With HSE06 on r2SCAN+rVV10 geometries, we obtain for t-phase HfO₂ (space group P42/nmc) with 6.25 cation% Y and 3.12 cation% W (stress-free, one quasi-random Hf29Y2WO64 cell) (remark: not checked against measurements) a theoretical VBM–CBM gap (counting any defect levels) of 4.4 eV.

Calculations on Ruddlesden-Popper Ca4Hf3O10 ((001) film at 0% biaxial strain, space group P21/c) with r2SCAN+rVV10 (remark: not checked against measurements; the Ruddlesden-Popper cell can't hold tilts that may lower it) yield a theoretical VBM–CBM gap of 5.1 eV.

Calculations on Ca and Hf co-doped wurtzite AlN (16.7% and 16.7% of cation sites, respectively) ((0001) film at -3% biaxial strain, one quasi-random Al32Ca8Hf8N48 cell, lowest unconstrained path found for polarization reversal in 48 formula units) with HSE06 on r2SCAN+rVV10 geometries yield a theoretical VBM–CBM gap (at the transition state) of 3.2 eV.

Calculations on wurtzite GaN with Be on 16.7% of the cation sites and Zr on 16.7% of the cation sites (stress-free, one quasi-random Ga32Be8Zr8N48 cell, uniform polarization reversal through the layered hexagonal structure) with HSE06 on r2SCAN+rVV10 geometries yield a theoretical VBM–CBM gap (at the transition state) of 2.2 eV.

With HSE06 on r2SCAN+rVV10 geometries, we obtain for perovskite SrZrO3 with 1 Zn for Zr and 2 Nb for Zr in 8 formula units (lowest arrangement found, stress-free, space group P-1) (remark: not checked against measurements) a theoretical VBM–CBM gap of 3.9 eV.

Calculations on polar o-phase ZrO₂ (Pca2_1) doped with Mg on 3.12% of cation sites, with 1.56% of the O sites vacant for charge compensation and a further 3.12% vacant uncompensated (stress-free, one quasi-random Zr31MgO61 cell, uniform polarization reversal with oxygen crossing the cation planes, through Pbcm) with HSE06 on r2SCAN+rVV10 geometries yield a theoretical VBM–CBM gap (at the transition state) of 1.8 eV.

With HSE06 on r2SCAN+rVV10 geometries, we obtain for GaN in the flat-layer P6_3/mmc-type hexagonal structure (planarity imposed), with Sr on 16.7% and Ge on 16.7% of cation sites (stress-free, one quasi-random Ga32Sr8Ge8N48 cell) (remark: this method missed its lab check) a theoretical VBM–CBM gap (counting any defect levels) of 1.6 eV.

With PBEsol, we obtain for antipolar orthorhombic (Pbca) HfO2 with Gd on 12.5% of the cation sites and compensating vacancies on 3.12% of the O sites (clamped to the polar phase's (001) plane at -2% biaxial strain, in its own lowest orientation, one quasi-random Hf28Gd4O62 cell) (remark: not checked against measurements; 4f levels left out) a theoretical VBM–CBM gap (counting any defect levels) of 3.9 eV.